Compound  Symmetry  Method  Electron DOS mass m$_{de}$ [m₀]  N$_C$ (300 K) [cm^-3]  Energy separation to the next conduction band [eV]  Effective mass (holes) [m₀]  Density of states effective mass of holes [m₀]  N$_V$ (300 K) [cm^-3]
K$_2$BeSiSe$_4$  Fddd, orthorhombic  r²SCAN+rVV10  2.7  1.1e+20  0.01  1.1  1.5  4.6e+19
Rb$_2$Pt(OH)$_6$  P$\bar{3}$, trigonal  r²SCAN+rVV10  9.7  7.6e+20  0.00  5.1  11  9.3e+20